{"formula": "STi2", "sg": "No. 129", "xc": "DFT (PBE)", "D_calc [g/cm^3]": 4.40, "formation energy ΔE_cp relative to the most competing phases [meV atom⁻¹]": 190, "E_coh per atom [eV/atom]": 5.45, "N(E_F) [per eV per atom]": 0.68, "lab value": "STi2 (Pnnm): density 4.8 g/cm³"}
{"formula": "SrCaF4", "sg": "I41/amd", "xc": "DFT (r2SCAN)", "D_calc [g/cm^3]": 3.82, "formation energy ΔE_cp relative to the most competing phases [meV atom⁻¹]": 14, "E_coh per atom [eV/atom]": 5.46}